Au$_{5}$MgCa in I-4m2, no. 119
functional: r²SCAN
net moment: 0.0 μB/atom

PtLu$_{2}$Si in Amm2, no. 38
functional: r²SCAN
volume: 21 Å³/atom

PtTbGe in Imm2, no. 44
functional: PBE
density: 11.91 g/cm³
energy above competing phases: -129 meV/atom
states at Fermi level: 0.34 per eV per atom

Cs2MgF4 in I4/mmm
functional: HSE06
volume: 19 Å³/atom